First-principles data

N substituting for C in GeSiCSn [R3m] (1 in 7) was studied in DFT-PBE, where its mean density of states in a window of roughly ±0.4 eV centred on E_F equals 0.126 states/eV per atom.
Neutral B in an interstitial position in trigonal Ni2In3 [P-3m1] (supercell of 30 atoms) was studied in DFT-PBE, where its mean density of states in a window of roughly ±0.4 eV centred on E_F equals 0.326 states/eV per atom.
Within DFT-PBEsol, VPdNi2Ge2 [P4mm] is found to have a mean density of states in a window of roughly ±0.4 eV centred on E_F of 0.903 states/eV per atom.
monoclinic SnGe [Pm] was studied in r²SCAN+rVV10, where its mean density of states in a window of roughly ±0.4 eV centred on E_F equals 0.064 states/eV per atom.
Neutral antisite Ge on the C sublattice (site 3 of 4) in monoclinic GeSi4C4Sn [Cm] (supercell of 30 atoms) was studied in PBE+D3(BJ), where its mean density of states in a window of roughly ±0.4 eV centred on E_F equals 0.150 states/eV per atom.
A neutral Zr-site vacancy (site 1 of 2) in orthorhombic Zr4CrN5 [Immm] (supercell of 30 atoms) was studied in DFT-PBEsol, where its mean density of states in a window of roughly ±0.4 eV centred on E_F equals 0.285 states/eV per atom, its spin polarisation of the electronic states near the Fermi level equals 1.73 %, its total magnetization of the cell equals 7.921 Bohr magnetons and its largest on-site spin moment equals 2.257 Bohr magnetons.
orthorhombic CoNi3Si8 [Pmmm] was studied in DFT-PBE, where its mean density of states in a window of roughly ±0.4 eV centred on E_F equals 0.186 states/eV per atom.
Pb at the Mg position in trigonal Au3Mg2 [P-3m1] (dopant: Pb, 16.7%) was studied in DFT-PBEsol, where its mean density of states in a window of roughly ±0.4 eV centred on E_F equals 0.332 states/eV per atom.
A neutral As-on-In antisite in InGa2AsSb2 [P3m1] (24-atom cell) was studied in DFT-PBEsol, where its mean density of states in a window of roughly ±0.4 eV centred on E_F equals 0.166 states/eV per atom.
Within r²SCAN+SOC, monoclinic Ti3WSi8 [C2] is found to have a mean density of states in a window of roughly ±0.4 eV centred on E_F of 0.377 states/eV per atom.
fluorite-type NiSi2 was studied in DFT-r2SCAN, where its mean density of states in a window of roughly ±0.4 eV centred on E_F equals 0.277 states/eV per atom.
Lu at the Ca position in cubic Ca3NbO4 [Pm-3m] (1 of 12 replaced) was studied in DFT-PBEsol, where its mean density of states in a window of roughly ±0.4 eV centred on E_F equals 0.390 states/eV per atom.